First-principles data

1. La₃Pd₂Sn₂ (Pbcm, #57): DFT (r2SCAN) formation energy from the elements -0.94 eV per atom
2. Tl₅Pb₃Br₁₂ (P-62m, #189): r2SCAN+rVV10 formation energy from the elements -0.93 eV per atom